First-principles data

Ba2SI2 [Ibam] was studied in PET-MAD-S 1.6 (machine-learned potential), where its volume equals 44 Å³/atom.

1T-CrTe2 [P-3m1] (on the lattice of RhTe2) was studied in DFT (PBE), where its density of states at the Fermi level equals 0.592 states/eV per atom, its mean Fermi velocity equals 5.320 10⁵ m/s, its spin polarisation near the Fermi level equals 15.06 % and its largest spin moment on one atom equals 3.406 μB.

Within r2SCAN meta-GGA, SnAuZnLi [F-43m] (under 6 GPa pressure) is found to have a lattice constant a of 6.394 Å, a density of 9.857 g/cm³, a mean distance to the nearest neighbour of 2.769 Å, a shortest distance from Sn to its first shell of neighbours of 2.769 Å, a longest distance from Sn to its first shell of neighbours of 2.769 Å and a change in volume of -6.335 %.

Within DFT-LDA, SnPdSb$_2$ [R3m] is found to have a volume of 29 Å³/atom.

Within SCAN, CuAu-I AlGaAs$_2$ (biaxially strained by -1% in the (001) plane) is found to have an energy relative to the unstrained cell of 1.825 meV/atom and a mean in-plane stress, positive in tension of -1.261 GPa.

A 2D sheet of AsTaSe$_4$ was studied in HSE06 hybrid DFT (remark: doubtful), where its work function equals 5.3 eV.

Within DFT-LDA, Ga3PAs2 [P3m1] is found to have a volume of 22 Å³/atom.

Within HSE06@PBE, Ga$_5$InP$_3$As$_3$ [P3m1] (under 1.5 GPa pressure) is found to have a calculated smallest direct gap of 1.363 eV.

Within GW (G0W0 from PBE), NbS$_2$Cl$_2$ [C2/m] is found to have a calculated smallest direct gap of 2.584 eV.

Within DFT (PBEsol), ZnMgTe$_2$ [P3m1] is found to have a density of 4.673 g/cm³, a mean distance to the nearest neighbour of 2.672 Å, a lattice constant a of 4.401 Å, a lattice constant c of 7.305 Å and a mean distance from the Te site to its 4 nearest neighbours of 2.711 Å.

Within DFT-LDA, Sn$_2$GeSiO$_8$ [I-4] is found to have a calculated smallest direct gap of 1.964 eV.

Ru$_2$NbSrSi$_2$ [P4mm] (keeping the SrHfRu$_2$Si$_2$ lattice) was studied in DFT (PBE), where its density of states within about 0.2 eV of the Fermi level equals 0.759 states/eV per atom.